{"compound": "Fe5CoB2", "space_group": "C2/m", "method": "r²SCAN", "formation enthalpy [eV per atom]": -0.16}
{"compound": "triclinic KNaB2S4", "space_group": "P-1", "method": "r²SCAN+rVV10", "density [g/cm^3]": 2.20, "cohesive energy (E_coh) [eV per atom]": 4.27}
{"compound": "orthorhombic Ca3Fe2O5Cl2", "space_group": "Imm2", "method": "r²SCAN+U", "density [g/cm^3]": 3.65, "energy above the lowest-energy combination of other phases [meV per atom]": 18}
{"compound": "Gd2GaAlO6", "space_group": "R-3", "method": "r²SCAN+rVV10", "atomic volume [A^3/atom]": 10.6}
{"compound": "monoclinic TaSiTeI7", "space_group": "C2/m", "method": "HSE06", "calculated band gap Eg [eV]": 0.44}
{"compound": "tetragonal GdYSc4Al4", "space_group": "P-42_1m", "method": "r²SCAN", "atomic volume [A^3/atom]": 22.7}
{"compound": "tetragonal VMoO5", "space_group": "P4/n", "method": "r²SCAN+U+rVV10", "density [g/cm^3]": 4.25, "energy above the lowest-energy combination of other phases [meV per atom]": 5}
{"compound": "B2 PdAl", "system": "treated as non-magnetic", "method": "PBE", "density [g/cm^3]": 7.61, "cohesive energy (E_coh) [eV per atom]": 4.44, "N(EF) [per eV per atom]": 0.32, "measured": "PdAl (cubic, Pm-3m): density = 7.812 g/cm³ (phase stable above 1128 K, X-ray)"}
{"compound": "Ba2PBr", "space_group": "P63/mmc", "method": "r²SCAN+rVV10", "formation enthalpy [eV per atom]": -1.84}
{"compound": "tetragonal Li6BeSiN4", "space_group": "I-4", "method": "r²SCAN", "atomic volume [A^3/atom]": 7.9}
{"compound": "monoclinic RbCuZnS2", "space_group": "Cm", "system": "treated as non-magnetic", "method": "r²SCAN", "calculated band gap Eg [eV]": 0.45}
{"compound": "cubic Li3CuSiSe4", "space_group": "P-43m", "method": "HSE06", "formation enthalpy [eV per atom]": -0.73}
{"compound": "NaPbIF2", "space_group": "I4mm", "method": "HSE06 with spin-orbit coupling", "valley splitting at the valence band maximum (HSE06) [meV]": 46, "difference between the minimum direct gap and the fundamental gap (HSE06+SOC) [eV]": 0.15}
{"compound": "monoclinic Sr2V3O9", "space_group": "P2_1", "method": "r²SCAN+rVV10", "maximum local moment m_max [Bohr magnetons]": 0.69, "magnetic polarization J [T]": 0.00, "energy of the lowest non-ferromagnetic order relative to the ferromagnetic state [meV per magnetic atom]": -1}
{"compound": "BaCu2AcO5", "space_group": "P4/mmm", "system": "temperature: 300", "method": "PET-MAD, anharmonic (SCPH), static frequency at 300 K, on a structure that the potential relaxed and DFT didn't", "static-limit frequency of the softest q = 0 optical phonon at room temperature from SCPH with a machine-learned force field [1/cm]": 44}
{"compound": "monoclinic TiMn5Ga3Sn", "space_group": "Cm", "method": "r²SCAN+rVV10, under hydrostatic pressure", "B (hydrostatic compression) [GPa]": 84}